Task: estimate the PBEsol ΔSCF on r2SCAN+rVV10 geometries result for a surface Hf atom (bonded to 6 O, and to O of the adsorbate; 1.5 Å below the adsorbate-free surface's top heavy atom) beside intact adsorbed HCHO on a-HfO<sub>2</sub> (6.7 OH/nm²) (coverage 0.84 per nm²) (remark: its lab check passed, but had no case like this; one small patch, and a learned potential made the glass; at best metastable, as a reacted form is lower; a bond of the surface opens; less sure for a transition metal in a compound).
Answer: core-level Hf 4f7/2 binding-energy shift (relative to the substrate's own line) 0.82 eV

Task: estimate the HSE06 ΔSCF on r2SCAN+rVV10 geometries result for a Hf atom (in a molecule with no bond to the surface; bonded to 4 N) of intact adsorbed Hf(NMe2)4 on β-Si3N4(0001) with 6.0 NH2 and 6.0 NH per nm² (coverage 0.67 per nm²) (remark: not checked against measurements; less sure for a transition metal in a compound).
Answer: core-level Hf 4f7/2 binding-energy shift (relative to Hf bonded to 4 N in gaseous Hf(NMe2)4) -0.59 eV